Task: estimate the r2SCAN+rVV10 result for a ferroelectric Pca2_1 HfO2(001) film sandwiched between W(110) electrodes under short-circuit conditions (8 cation planes thick, bcc W strained to fit the film, abrupt single-domain model, polarization counted from cubic fluorite, with 1/2 O added for each outermost cation at its top interface, polarized away from the top interface, planes counted from the interface that the polarization points away from) (remark: not checked against measurements).
Answer: mean cation Bader charge in cation plane 1 2.58 e, mean cation Bader charge in cation plane 2 2.66 e, mean cation Bader charge in cation plane 3 2.66 e, mean cation Bader charge in cation plane 4 2.66 e, mean cation Bader charge in cation plane 5 2.66 e and mean cation Bader charge in cation plane 6 2.66 e

Task: estimate the r2SCAN+rVV10 result for a short-circuited RhAl/KNbO3/RhAl (001) heterostructure with Rh-terminated RhAl and with KNbO3 in the tetragonal P4mm phase (16 cation planes thick, ending in NbO2 below and KO above, CsCl-type RhAl strained to fit the film, abrupt single-domain model, polarized toward the top interface, planes counted from the interface that the polarization points away from) (remark: not checked against measurements; the electrode is strained by up to 5.6%).
Answer: mean cation Bader charge in cation plane 1 2.61 e, mean cation Bader charge in cation plane 2 0.84 e, mean cation Bader charge in cation plane 3 2.84 e, mean cation Bader charge in cation plane 4 0.83 e, mean cation Bader charge in cation plane 5 2.85 e and mean cation Bader charge in cation plane 6 0.83 e

Q: What does r2SCAN+rVV10 give for a ferroelectric Pca2_1 Hf0.5Zr0.5O2(001) film sandwiched between W(110) electrodes under short-circuit conditions (8 cation planes thick, ordered alloy, bcc W strained to fit the film, abrupt single-domain model, polarization counted from cubic fluorite, with Zr in place of all the outermost cations at its top interface, polarized away from the top interface, planes counted from the interface that the polarization points away from) (remark: not checked against measurements)?
A: The mean cation Bader charge in cation plane 1 is 2.45 e, the mean cation Bader charge in cation plane 2 is 2.67 e, the mean cation Bader charge in cation plane 3 is 2.67 e, the mean cation Bader charge in cation plane 4 is 2.67 e, the mean cation Bader charge in cation plane 5 is 2.67 e and the mean cation Bader charge in cation plane 6 is 2.67 e.

Task: estimate the r2SCAN+rVV10 result for a T-phase (P4mm) KNbO3 (001) layer between two grounded V (001) contacts (16 cation planes thick, ending in NbO2 below and KO above, bcc V strained to fit the film, abrupt single-domain model, polarized away from the top interface, reached by spontaneous reversal from the opposite polarity, planes counted from the interface that the polarization points away from) (remark: not checked against measurements; the electrode is strained by up to 5.8%).
Answer: mean cation Bader charge in cation plane 1 0.78 e, mean cation Bader charge in cation plane 2 2.78 e, mean cation Bader charge in cation plane 3 0.83 e, mean cation Bader charge in cation plane 4 2.82 e, mean cation Bader charge in cation plane 5 0.83 e and mean cation Bader charge in cation plane 6 2.83 e

Q: What does r2SCAN+rVV10 give for a shorted capacitor of polar (Pca21) Hf0.5Zr0.5O2 (111) between Ru(0001) electrodes (6 cation planes thick, ordered alloy, hcp Ru strained to fit the film, abrupt single-domain model, polarization counted from cubic fluorite, with Mo in place of the metal of the electrode's first plane at its top interface, polarized away from the top interface, planes counted from the interface that the polarization points away from) (remark: not checked against measurements)?
A: The mean cation Bader charge in cation plane 1 is 2.51 e, the mean cation Bader charge in cation plane 2 is 2.67 e, the mean cation Bader charge in cation plane 3 is 2.67 e, the mean cation Bader charge in cation plane 4 is 2.67 e, the mean cation Bader charge in cation plane 5 is 2.67 e and the mean cation Bader charge in cation plane 6 is 2.50 e.

Task: estimate the r2SCAN+rVV10 result for the IrO2/o-HfO2/IrO2 stack in short circuit ((001)-oriented Pca2_1 film, O-terminated (100) electrodes) (8 cation planes thick, rutile IrO2 strained to fit the film, abrupt single-domain model, polarization counted from cubic fluorite, polarized from bottom to top, with one O moved from the film's outermost layer into the electrode at the top interface, one per 79 Å², neutral cell, planes counted from the interface that the polarization points away from) (remark: not checked against measurements; the electrode is strained by up to 5.1%; the film became distorted at an interface).
Answer: mean cation Bader charge in cation plane 1 2.64 e, mean cation Bader charge in cation plane 2 2.66 e, mean cation Bader charge in cation plane 3 2.66 e, mean cation Bader charge in cation plane 4 2.66 e, mean cation Bader charge in cation plane 5 2.66 e and mean cation Bader charge in cation plane 6 2.65 e

Task: estimate the r2SCAN+rVV10 result for the RuO2/o-Hf0.5Zr0.5O2/RuO2 stack in short circuit ((001)-oriented Pca2_1 film, O-terminated (100) electrodes) (8 cation planes thick, ordered alloy, rutile RuO2 strained to fit the film, abrupt single-domain model, polarization counted from cubic fluorite, with 1/2 O removed for each outermost cation at its top interface, polarized toward the top interface, polarity named as it started, planes counted from the interface that the polarization points away from) (remark: not checked against measurements; the film didn't stay uniform, so its phase and any polarization are only the starting ones; the relaxation didn't fully converge; an electrode reconstructed).
Answer: mean cation Bader charge in cation plane 1 2.63 e, mean cation Bader charge in cation plane 2 2.67 e, mean cation Bader charge in cation plane 3 2.67 e, mean cation Bader charge in cation plane 4 2.67 e, mean cation Bader charge in cation plane 5 2.67 e and mean cation Bader charge in cation plane 6 2.67 e

Q: What does r2SCAN+rVV10 give for the TiN/o-Hf0.5Zr0.5O2/TiN stack in short circuit ((001)-oriented Pca2_1 film, N-terminated (111) electrodes) (8 cation planes thick, ordered alloy, rock-salt TiN strained to fit the film, abrupt single-domain model, polarization counted from cubic fluorite, with 1/2 O removed for each outermost cation at its top interface, polarized away from the top interface, planes counted from the interface that the polarization points away from) (remark: not checked against measurements)?
A: The mean cation Bader charge in cation plane 1 is 2.60 e, the mean cation Bader charge in cation plane 2 is 2.66 e, the mean cation Bader charge in cation plane 3 is 2.66 e, the mean cation Bader charge in cation plane 4 is 2.66 e, the mean cation Bader charge in cation plane 5 is 2.67 e and the mean cation Bader charge in cation plane 6 is 2.67 e.

Task: estimate the r2SCAN+rVV10 result for a shorted capacitor of wurtzite Al0.67Sc0.33N (0001) on Mo(110) and under Ru(0001) (8 cation planes thick, ordered alloy with zigzag chains of the rarer cation, bcc Mo and hcp Ru strained to fit the film, abrupt single-domain model, polarized toward the top interface, planes counted from the interface that the polarization points away from) (remark: not checked against measurements).
Answer: mean cation Bader charge in cation plane 1 2.18 e, mean cation Bader charge in cation plane 2 2.23 e, mean cation Bader charge in cation plane 3 2.23 e, mean cation Bader charge in cation plane 4 2.22 e, mean cation Bader charge in cation plane 5 2.23 e and mean cation Bader charge in cation plane 6 2.23 e

Q: What does r2SCAN+rVV10 give for a wurtzite-phase Al0.67Sc0.33N (0001) layer between two grounded Ru (0001) contacts (8 cation planes thick, ordered alloy with zigzag chains of the rarer cation, hcp Ru strained to fit the film, abrupt single-domain model, with 1/3 N removed for each outermost cation at its top interface, polarized away from the top interface, planes counted from the interface that the polarization points away from) (remark: not checked against measurements)?
A: The mean cation Bader charge in cation plane 1 is 2.03 e, the mean cation Bader charge in cation plane 2 is 2.23 e, the mean cation Bader charge in cation plane 3 is 2.23 e, the mean cation Bader charge in cation plane 4 is 2.23 e, the mean cation Bader charge in cation plane 5 is 2.23 e and the mean cation Bader charge in cation plane 6 is 2.23 e.

Q: What does r2SCAN+rVV10 give for a wurtzite-phase AlN (0001) layer between two grounded Ru (0001) contacts (8 cation planes thick, hcp Ru strained to fit the film, abrupt single-domain model, with 1/3 N added for each outermost cation at its top interface, polarized toward the top interface, planes counted from the interface that the polarization points away from) (remark: not checked against measurements)?
A: The mean cation Bader charge in cation plane 1 is 2.39 e, the mean cation Bader charge in cation plane 2 is 2.40 e, the mean cation Bader charge in cation plane 3 is 2.40 e, the mean cation Bader charge in cation plane 4 is 2.40 e, the mean cation Bader charge in cation plane 5 is 2.40 e and the mean cation Bader charge in cation plane 6 is 2.40 e.

Task: estimate the r2SCAN+rVV10 result for a wurtzite AlN(0001) slab between two MoSi2(110) contacts held at equal potential (8 cation planes thick, tetragonal MoSi2 strained to fit the film, abrupt single-domain model, polarized from bottom to top, with one N vacancy in the outermost layer at the bottom interface, one per 75 Å², neutral cell, planes counted from the interface that the polarization points away from) (remark: not checked against measurements; an electrode reconstructed).
Answer: mean cation Bader charge in cation plane 1 2.36 e, mean cation Bader charge in cation plane 2 2.40 e, mean cation Bader charge in cation plane 3 2.40 e, mean cation Bader charge in cation plane 4 2.40 e, mean cation Bader charge in cation plane 5 2.40 e and mean cation Bader charge in cation plane 6 2.40 e